First-principles data

| crystal | system | theory | remark | result |
|---|---|---|---|---|
| a-Ga2O3 | O atom (bonded to 3 Ga; 2.83 Å from the defect) (the higher in shift of 2 such) at an O vacancy holding one H (charge +1; as H on metal; the missing O was bonded to 3 Ga; nearest metals Ga at 1.8 Å, Ga at 2.0 Å, Ga at 2.9 Å, Ga at 3.0 Å and Ga at 3.4 Å) | r²SCAN | not checked against measurements; a learned potential made the glass; without the cell's charged background, about 0.2 eV higher per unit of positive charge; with the core hole its sign may differ | initial-state O 1s core-level binding energy shift relative to the O average in the defect-free film -0.08 eV; initial-state chemical shift of the O 1s XPS binding energy from the same atom's defect-free value 0.10 eV |
| clean (110) surface of tungsten | bis(tert-butylimido)bis(dimethylamido)molybdenum adsorbed, 1.48 nm² supercell | optB88-vdW//r2SCAN+rVV10 | not checked against measurements | molecular ΔE_ads (negative for binding) -4.79 eV |
| slab model of the antipolar orthorhombic Pbca ZrO2 (211) surface (free-standing, 2 cation layers) | orientation given in the axes of a 10.1 × 5.3 × 5.1 Å cell, both faces clean | r2SCAN+rVV10 | not checked against measurements | bulk energy difference ΔE, parent phase minus monoclinic (P21/c) phase 21.0 meV per cation |
| the second transition state in the aqueous cleavage of the Si-C bond of Si(OH)3-CH2NH2 (a cluster model of a low-k film, as made or after a plasma) by F⁻ | 3 further explicit waters, etchant at 1 mol/L, associative path; at this point: Si-C breaks and H transfer | ωB97M-V/SMD//B3LYP-D4 | - | Wiberg bond order (WBO) of the silicon–carbon bond to the leaving group 0.17; net atomic charge of the silicon centre from intrinsic atomic orbitals 1.89 e; intrinsic atomic orbital (IAO) charge of the departing carbon -0.71 e |